Hg3PdCs (Pm-3m) by r2SCAN → electrons per atom (filled shells, Cs 5p) 6.0, band centre from the Fermi level (filled shells, Cs 5p) -10.36 eV, electrons per atom (filled shells, Pd 4d) 9.6, band centre from the Fermi level (filled shells, Pd 4d) -2.88 eV, electrons per atom (filled shells, Hg 5d) 10, band centre from the Fermi level (filled shells, Hg 5d) -7.49 eV